First-principles data

[HSE06] HfTiRuPtSb2 in Cc, under uniaxial strain of +2.4% in the [010] direction, other dimensions fixed: computed minimum direct band gap = 1.583 eV
[PET-OMat-S (machine-learned potential)] Ca2NiPt3 in R-3m: E_f = -0.82 eV atom⁻¹